Computed values

1. transformation of HF plus SiF(GeH3)3 into SiF2(GeH3)2 plus GeH4 under aqueous conditions, undissociated solutes at 1 mol L⁻¹ in pure water, no explicit solvent molecules: DLPNO-CCSD(T)/CBS//B3LYP-D4 plus ωB97M-V/SMD solvation (remark: checked against only a few measurements; the continuum hydrates HF too weakly) Gibbs free energy change for the reaction at 25 °C -111.4 kJ/mol
2. Al3Zr (zirconium trialuminide) [I4/mmm], H_{i}, Strukturbericht D0_23: r2SCAN ΔV_rel, 200-site supercell 1.7 Å³, distance from the point-defect atom to the closest zirconium atom 1.95 Å, Bader charge of the H defect atom -1.14 e
3. MoP [P-6m2], free-standing 0.63 nm diameter [10-10] nanowire, 12 atoms per repeat, as Mo6P6: r2SCAN (remark: this method missed its lab check on elements' work functions; partly reconstructed from the ideal cut) work function 4.46 eV
4. amorphous phase of In-Ga-Zn-O with 1:3:2 cation stoichiometry, Zn atom (bonded to 4 O; 2.74 Å from the defect) at an O vacancy (charge +2; the missing O was bonded to 3 Ga; nearest metals Ga at 1.9 Å, Ga at 1.9 Å, Ga at 2.4 Å, Zn at 2.7 Å and Zn at 3.1 Å): r2SCAN (remark: not checked against measurements; a learned potential made the glass; without the cell's charged background, about 0.2 eV higher per unit of positive charge; with the core hole its sign may differ) initial-state ΔBE(Zn 1s) vs. the Zn mean in the defect-free film 0.72 eV, initial-state Zn 1s core-level binding energy shift relative to the same atom in the defect-free structure 0.65 eV
5. Cl-terminated Si(100)-(2×1), one Cl per surface dimer atom, reaction Ge2H6 → GeH2(GeH3)* + H* (opening one of the surface's Si-Si bonds), simulation cell cross-section 1.18 nm²: r2SCAN+rVV10 dTS(Ge–Si) of the bond formed in the reaction 2.70 Å, dTS(H–Si) of the bond formed in the reaction 2.05 Å, Ge–H separation at the saddle point for the bond that breaks 1.89 Å, transition-state distance of the cleaved Si-Si bond 2.82 Å, lower bound on ν_imag of the transition state 828 cm⁻¹
6. reaction Ni(CH2CHCH2)(Cp)* → Ni(Cp)* + CH2CHCH2* on Al/Ni-terminated NiAl(110): rev-vdW-DF2 (remark: DFT didn't follow the whole path) r(Ni···C) of the scissile bond in the transition structure 1.94 Å, rigid-slab imaginary frequency at the first-order saddle point, given as a positive number 104 cm⁻¹, Bader charge on the adsorbate in the transition state (net) -0.41 e, zero-point energy correction to the forward activation energy -0.10 eV
7. an isolated pair of neutral C and Te atoms, lowest electronic state found, relative to the separate atoms: scalar-relativistic MP2 (remark: not checked against measurements) interatomic potential at 1 Å 59.33 eV, interatomic potential at 1.1 Å 36.16 eV, interatomic potential at 1.2 Å 20.46 eV, interatomic potential at 1.3 Å 10.06 eV, interatomic potential at 1.4 Å 3.372 eV, interatomic potential at 1.5 Å -0.777 eV
8. SrZn2Ge2 [I4/mmm], relaxed using the r2SCAN functional: r2SCAN + Boltzmann transport with a constant mean free path (remark: not checked against measurements) orbital MR (B ⊥ I, Bλ = 100 T nm, three-axis average) 3.9 %, orbital MR (B ⊥ I, Bλ = 1000 T nm, three-axis average) 93 %, three-axis-averaged longitudinal orbital magnetoresistance at Bλ = 100 T·nm 2.0 %, three-axis-averaged longitudinal orbital magnetoresistance at Bλ = 1000 T·nm 24 %
9. N2 on the bare (001) surface of TiSi2 in the C54 structure, molecularly adsorbed at 0.64 per nm²: r2SCAN+rVV10 (remark: the thin slab distorts; the surface is metastable, as it has a lower form; a bond of the surface opens) closest bonding distance of adsorbate N to surface Ti 2.04 Å, closest bonding distance of adsorbate N to surface Si 1.76 Å, largest N-N bond length change, adsorbed minus free molecule 0.320 Å
10. β-Mo2N(001) surface reaction MoO2(NH)Br2(ad) + H(ad) → MoO2(NH)Br(ad) + HBr(ad) (Mo/N termination): harmonic transition-state theory on rev-vdW-DF2 (remark: this method missed its lab check on barriers; close to its periodic image, so may depend on the cell's size; only an estimate, as no saddle converged) log10 of the forward rate coefficient in s⁻¹ per surface site at 200 °C, for unit coverages of the reactants -3.6, log10 of the forward rate coefficient in s⁻¹ per surface site at 300 °C, for unit coverages of the reactants -0.5, log10 of the forward rate coefficient in s⁻¹ per surface site at 400 °C, for unit coverages of the reactants 1.7
11. surface step ScCl* + H* → Sc* + HCl* on Al3Sc(111) terminated by both Al and Sc: optB88-vdW//rev-vdW-DF2 (remark: this method puts whole depositions too far uphill) energy change of the surface reaction, each species adsorbed on its own 2.88 eV
12. clean (0001) surface of ruthenium, O atom (in C3NiO3; bonded to C; O-C 1.17 Å; one of 2 alike) of the adsorbed product of the step Ni(CO)4 → Ni(CO)3* + CO*, coverage 0.99 × 10¹⁴ cm⁻²: RPBE ΔSCF on r2SCAN+rVV10 geometries (remark: its lab check passed, but had no case like this; the product may have lower forms) O 1s XPS peak position on a Fermi-referenced binding-energy scale calibrated with one measured line 531.25 eV
13. a-InGaZnO4 (cooling rate 3 K/ps), O atom (neighbours Zn at 1.99 Å (which has 5 O), Zn at 2.03 Å (5 O), Zn at 2.06 Å (4 O), In at 2.19 Å (4 O); 3.07 Å from the defect) at an O vacancy holding one H (charge 0; as H on metal; the missing O was bonded to 1 In, 1 Ga and 1 Zn; nearest metals Ga at 2.0 Å, In at 2.0 Å, Zn at 2.1 Å, Zn at 2.8 Å and Ga at 3.0 Å): HSE06 on r2SCAN geometries (remark: a learned potential made the glass; it may ionize in a larger cell; this form is never the stable one in HSE06) s-orbital spin population in the atom's PAW sphere 0.009 electrons, p-electron spin moment of the atom within its PAW sphere 0.046 electrons
14. rutile-type TiO2 with 2 substitutional Al on the Ti sublattice and 1 vacancy on the O sublattice per 8-formula-unit cell, most energetically favorable configuration examined, (101) film with +2% biaxial misfit strain, symmetry P1, ideal rutile parent-cell axes: PBEsol (remark: not checked against measurements; undoped rutile TiO2 comes out much too soft; includes local shifts around the defects) mean Ti polar displacement ⟨ua⟩ 0.058 Å, mean Ti polar displacement ⟨ub⟩ 0.056 Å, mean Ti polar displacement ⟨uc⟩ 0.047 Å
15. gas-phase protolysis Rh(cod)Cp + N2H4 → Rh(NH2NH)(cod) + CpH, cod: 1,5-cyclooctadiene: ωB97M-V//ωB97X-D3(BJ) (remark: this method missed its lab check on transition metals' reaction enthalpies) heat of reaction ΔH at 298 K 131.7 kJ/mol, molar Gibbs energy change on reaction at 100 °C and a pressure of 1 bar 127.6 kJ/mol, molar Gibbs energy change on reaction at 200 °C and a pressure of 1 bar 126.2 kJ/mol, molar Gibbs energy change on reaction at 300 °C and a pressure of 1 bar 124.9 kJ/mol, molar Gibbs energy change on reaction at 400 °C and a pressure of 1 bar 123.4 kJ/mol
16. aqueous cleavage of the Si-O bond of Si(OSi(OH)3)(OH)2-OSi(OH)3 (a cluster model of SiO2) by HF, with 3 extra explicit water molecules and 1 M etchant, via an associative route: LC-ωPBE-D3(BJ)/SMD//B3LYP-D4 (remark: this method missed its lab check) effective activation Gibbs energy at 25 °C (maximum rise above the lowest preceding minimum, reactants included) 53.9 kJ/mol, log10(k_Eyring/s⁻¹) per bond at 25 °C with 1 mol/L etchant 3.3